Simulation summary

Calculations on TiTaCN (P3m1) with PBEsol yield a resistivity times mean free path, ρλ (mean over directions) of 15.12 10⁻¹⁶ Ω m², a resistivity times mean free path, ρλ (in the basal plane) of 21.86 10⁻¹⁶ Ω m², a resistivity times mean free path, ρλ (along c) of 9.352 10⁻¹⁶ Ω m², a Poisson's ratio (Hill average) of 0.273, a longitudinal speed of sound in a polycrystal of 7.098 km/s and a transverse speed of sound in a polycrystal of 3.969 km/s.